Q: What does LAK give for Ta4MoWC2N4 (Cm)?
A: The density of states within about 0.4 eV of the Fermi level is 0.155 states/eV per atom.

Task: estimate the MS2 result for substitutional Sc on the Hf site (Sc_Hf) (site 3 of 3) in Hf5Co4Ni (#123) (x_Sc = 20%) (remark: doubtful).
Answer: density of states within about 0.4 eV of the Fermi level 0.592 states/eV per atom, net spin moment of the cell 4.165 μB and largest spin moment on one atom 1.342 μB

Q: What does r²SCAN+rVV10 give for substitutional Al on the Si site (Al_Si) (3-fold site) in Si2CGe (#31) (x_Al = 25%) (remark: doubtful)?
A: The density of states within about 0.4 eV of the Fermi level is 0.071 states/eV per atom.

Task: estimate the PBEsol result for K2ZrWO6 (#123) (remark: doubtful).
Answer: density of states within about 0.4 eV of the Fermi level 0.084 states/eV per atom

Q: What does PBEsol give for Ta3NbAs4P4 (#8)?
A: The density of states within about 0.4 eV of the Fermi level is 0.127 states/eV per atom and the energy of mixing from NbAsP and TaAsP in the Cm structure is 3.682 meV/atom.

Task: estimate the r2SCAN result for C substituting for N (site 4 of 4) in Al3N2P (P3m1) (25% C).
Answer: density of states within about 0.4 eV of the Fermi level 0.117 states/eV per atom

Task: estimate the r²SCAN+rVV10 result for substitutional P on the As site (P_As) (site 1 of 2) in Pd2As (#157) (sublattice concentration 1/9).
Answer: density of states within about 0.4 eV of the Fermi level 0.502 states/eV per atom

Task: estimate the r²SCAN+rVV10 result for aluminium (#225) (remark: doubtful).
Answer: density of states within about 0.4 eV of the Fermi level 0.351 states/eV per atom

Task: estimate the r2SCAN result for a neutral Hf-on-Ti antisite (Hf_Ti) (site 2 of 3) in HfTi6N7 (#2) (28-atom simulation cell).
Answer: density of states within about 0.4 eV of the Fermi level 0.387 states/eV per atom

Q: What does r²SCAN+D3(BJ)-ATM give for Pd4Au3Ag2In3 (#44)?
A: The density of states within about 0.4 eV of the Fermi level is 0.323 states/eV per atom.

Q: What does LDA give for Zn substituting for Ti in B2 RuTi (Pm-3m) (25% Zn)?
A: The density of states within about 0.4 eV of the Fermi level is 0.603 states/eV per atom.

Task: estimate the rev-vdW-DF2 result for Ta2F (Fmmm).
Answer: density of states within about 0.4 eV of the Fermi level 0.665 states/eV per atom

Task: estimate the r²SCAN+rVV10 result for substitutional vanadium on the Cr site in CrWCN (#25) (x_V = 25%).
Answer: density of states within about 0.4 eV of the Fermi level 0.349 states/eV per atom

Task: estimate the PBE result for substitutional In on the Al site (In_Al) (next to 1 N) in GaAl3N3P (#156) (sublattice concentration 1/12).
Answer: density of states within about 0.4 eV of the Fermi level 0.093 states/eV per atom

Q: What does PBE give for substitutional Pt (Pt_Ru) in fcc ruthenium metal (sublattice concentration 1/27)?
A: The density of states within about 0.4 eV of the Fermi level is 1.067 states/eV per atom.

Q: What does PBEsol give for a neutral missing Nb atom (v_Nb) in TiNbSi4 (#38) (30-atom simulation cell)?
A: The density of states within about 0.4 eV of the Fermi level is 0.309 states/eV per atom.

Task: estimate the vdW-DF-cx result for Nb substituting for W (site 2 of 2) in TaW3Si8 (P4/mmm) (1 in 6).
Answer: density of states within about 0.4 eV of the Fermi level 0.229 states/eV per atom

Task: estimate the PBEsol result for CoFe (#164) (ε_biaxial = +1.5%, strain plane (0001)) (remark: not the ground state; doubtful: the run may have ended in a false, metastable or unconverged electronic or spin state).
Answer: density of states within about 0.4 eV of the Fermi level 1.413 states/eV per atom, spin polarisation near the Fermi level 0.49 % and largest spin moment on one atom 1.290 μB
When unstrained Fe0.5Co0.5 (alloy) is measured, the ordered moment is 2.9 μB (for Fe, neutron diffraction).

Task: estimate the vdW-DF-C09 result for TaNb3V2C6 (C2/m).
Answer: density of states within about 0.4 eV of the Fermi level 0.423 states/eV per atom

Q: What does LDA give for substitutional Mg on the Sn site (Mg_Sn) in ordered Si0.5Ge0.25Sn0.25 (#160) (sublattice concentration 1/7)?
A: The density of states within about 0.4 eV of the Fermi level is 0.164 states/eV per atom.

Q: What does PBEsol give for substitutional Zr on the W site (Zr_W) (site 1 of 2) in ordered W0.25Mo0.75N (#8) (sublattice concentration 1/4)?
A: The density of states within about 0.4 eV of the Fermi level is 0.419 states/eV per atom.

Task: estimate the PBE result for 1T'-tantalum(IV) telluride (#12).
Answer: density of states within about 0.4 eV of the Fermi level 0.362 states/eV per atom

Q: What does PBE give for Pt4Bi5P3 (#146)?
A: The density of states within about 0.4 eV of the Fermi level is 0.340 states/eV per atom and the energy of mixing from PtP2 and PtBi2 in the Pa-3 structure is 151.7 meV/atom.

Task: estimate the PBEsol result for HfTiW2O8 (#1).
Answer: density of states within about 0.4 eV of the Fermi level 0.436 states/eV per atom and energy of mixing from HfWO4 and TiWO4 in the Pc structure 2.837 meV/atom